Simulation summary

Task: estimate the PBEsol result for cubic BiTaK$_{2}$O$_{6}$ (Fm$\bar{3}$m) (remark: doubtful).
Answer: mean electronic relative permittivity 5.836 and long-wavelength refractive index (mean over directions) 2.416

Q: What does SG4 give for cubic SnSr$_{6}$GeNF (F$\bar{4}$3m)?
A: The volume is 27 Å³ per atom.

Task: estimate the HSE06 result for AgCaSbO4 (I-4) (remark: doubtful: it relaxed to a cell whose proportions differ from the given one's by over 8%).
Answer: volume 20 Å³ per atom

Q: What does r2SCAN+rVV10 give for orthorhombic distrontium copper trioxide (Sr$_{2}$CuO$_{3}$) (Immm)?
A: The density of states within about 0.2 eV of the Fermi level is 0.114 states/eV per atom.

Q: What does PBEsol give for cubic BiRhS (P2$_{1}$3)?
A: The shear modulus (Hill average) is 65.16 GPa, the Young's modulus (Hill average) is 167.4 GPa, the elastic constant C11 is 240.9 GPa, the elastic constant C12 is 73.72 GPa and the elastic constant C44 is 55.12 GPa.

Task: estimate the PBEsol result for gamma-dinickel orthosilicate ((110) plane strained biaxially by +1.6%).
Answer: net moment 0.6 μB per atom

Task: estimate the PBEsol result for tetragonal NbCsRb$_{2}$S$_{4}$ (I$\bar{4}$2m).
Answer: lowest optical phonon at the zone centre (negative if imaginary) 17.01 cm⁻¹, mean electronic relative permittivity 3.191, long-wavelength refractive index (mean over directions) 1.786 and birefringence (extraordinary less ordinary index) -0.054

Q: What does r2SCAN give for triclinic VNaOBr$_{3}$Cl (P1) (remark: doubtful)?
A: The mean electron mass is 2.15 electron masses.

Task: estimate the r2SCAN result for Sc4In3N7 (R3m) (-3% uniaxial strain along [0001]) (remark: without LO-TO splitting).
Answer: top optical phonon 652 cm⁻¹

Q: What does r2SCAN give for monoclinic ordered Mg$_{0.6}$Zn$_{0.4}$S$_{0.4}$Se$_{0.2}$Te$_{0.4}$ (Cm) (remark: doubtful)?
A: The hole mass (harmonic mean over directions) is 0.649 m_e.

Q: What does PET-OMAD-S (machine-learned potential) give for Ti2HfCN2 (Imm2)?
A: The bulk modulus is 260 GPa.

Q: What does PBEsol give for rhombohedral ordered MgS$_{0.6}$Se$_{0.2}$Te$_{0.2}$ (R3m)?
A: The mean electron mass is 0.22 electron masses.

Task: estimate the r2SCAN result for tetragonal CuYOS (P4/nmm).
Answer: energy of formation -2.3 eV per atom

Task: estimate the HSE06 result for monoclinic Ni$_{2}$PdCo$_{2}$ (C2/m) (remark: without LO-TO splitting).
Answer: top optical phonon 254 cm⁻¹

Task: estimate the HSE06 result for tetragonal Ga$_{2}$ScYN$_{4}$ (P4/mmm).
Answer: volume 11 Å³ per atom

Task: estimate the PBEsol result for tetragonal Al$_{3}$NiLa (I4mm).
Answer: lowest optical phonon at the zone centre (negative if imaginary) 101.6 cm⁻¹, resistivity from phonons at 300 K (in the basal plane) 22.90 μΩ cm, resistivity from phonons at 300 K (along c) 30.06 μΩ cm, electron-phonon coupling constant λ 0.412 and electrons' mean free path at 300 K 6.160 nm

Task: estimate the SG4 result for Tl2FBr (R-3m) (remark: without LO-TO splitting).
Answer: top optical phonon 144 cm⁻¹

Task: estimate the r2SCAN result for tetragonal Zn$_{2}$OS (I$\bar{4}$2d).
Answer: lattice constant a 4.962 Å, lattice constant c 9.923 Å, density 4.862 g/cm³, mean distance to the nearest neighbour 2.082 Å, shortest distance from S to its first shell of neighbours 2.316 Å and longest distance from S to its first shell of neighbours 2.316 Å

Q: What does optB88-vdW give for SnGeAs2 (Cm)?
A: The energy of formation is 0.0 eV per atom.

Task: estimate the r2SCAN result for rhombohedral Ga$_{2}$SrB$_{2}$O$_{7}$ (R32).
Answer: mean electron mass 0.55 electron masses

Task: estimate the r2SCAN result for hexagonal Pd$_{5}$Fe (P$\bar{6}$2m) (remark: doubtful: two programs disagree under PBEsol).
Answer: net moment 0.8 μB per atom

Task: estimate the PBEsol result for cubic ordered BaZr$_{0.5}$Ti$_{0.5}$S$_{3}$ (Fm$\bar{3}$m).
Answer: longitudinal speed of sound in a polycrystal 5.526 km/s, transverse speed of sound in a polycrystal 3.037 km/s and elastic Debye temperature 354.3 K

Task: estimate the PBEsol result for rhombohedral NiInF$_{6}$ (R$\bar{3}$).
Answer: density of states within about 0.2 eV of the Fermi level 0.468 states/eV per atom, spin polarisation near the Fermi level 99.99 % and largest spin moment on one atom 0.795 μB

Task: estimate the PET-MAD-S 1.6 (machine-learned potential) result for cubic GaOsMoLi (F$\bar{4}$3m) (remark: without LO-TO splitting).
Answer: top optical phonon 418 cm⁻¹